When Ge$_4$MnNi$_3$Y$_2$ (space group C222) is calculated with r²SCAN (remark: doubtful: a missing or small moment may come from starting with too little spin, or none), the formation energy is -0.61 eV/atom.
When CCaSnY$_2$ (space group P4/mmm) is calculated with vdW-DF3-opt2, the formation energy is -0.65 eV/atom.
When Pb$_3$SeSn$_2$Te$_4$ (space group R3m) is calculated with r²SCAN (remark: doubtful: it includes the strain energy of another functional's geometry), the formation energy is -0.43 eV/atom.
When HfTi5Fe4Ni2 (space group I4/mmm) is calculated with AM05 (remark: doubtful: it includes the strain energy of another functional's geometry), the formation energy is -0.38 eV/atom.
We ran MACE-MPA-0 (machine-learned potential) on Ag3Mg2BiO6 (space group C2/m) and found that its formation energy is -1.39 eV/atom.
We ran r²SCAN on cotunnite-type CaF$_2$ and found that its formation energy is -4.21 eV/atom. When CaF2 (Fm-3m) is measured, the formation enthalpy is -1220 kJ/mol (298 K).
We ran PBEsol on LaZnAl3 (space group I-4m2) and found that its formation energy is -0.38 eV/atom.
When V4SnN2O (space group P-6m2) is calculated with PBEsol, the formation energy is -1.12 eV/atom.